DFT results

Ni<sub>7</sub>Pt (space group P-6m2) by GGA-PBEsol → incompressibility 233 GPa
Bi2In2Te3S3 (space group Pm) by r2SCAN+rVV10 → calculated E<sub>g</sub>^dir 0.847 eV
Bi<sub>2</sub>S<sub>2</sub>ICl (space group P3m1) by PET-MAD-S 1.6+D3(BJ) (machine-learned potential) → elastic constant C<sub>44</sub> 9.27 GPa, ν<sub>H</sub> 0.273
MnCuSrGe<sub>2</sub> (space group I-4m2) by LDA → elastic constant C<sub>13</sub> 62.65 GPa, elastic constant C<sub>33</sub> 122.1 GPa, elastic constant C<sub>44</sub> 60.04 GPa, highest spin magnetic moment among all atomic sites 2.715 Bohr magnetons, magnetocrystalline anisotropy energy (positive for an easy axis) -0.019 meV atom⁻¹, MAE density (easy axis if positive) -0.176 MJ/m³
CuPdTi<sub>4</sub> (space group I422) by vdW-DF2 → V/N 17.1 A^3/atom
In<sub>3</sub>Cs (space group I-4m2) by GGA-PBEsol (remark: doubtful: the gap is so narrow that the bands may be crossed or inverted) → calculated energy gap 0.06 eV
Ge2Bi2Te5 (space group P1), P1 order with 56% unlike pairs by PET-OMat-S (machine-learned potential) → V/N 34.2 A^3/atom
Nb<sub>2</sub>Pt<sub>3</sub>S<sub>8</sub> (space group P-3m1) by HSE06+D3(BJ) → calculated energy gap 2.38 eV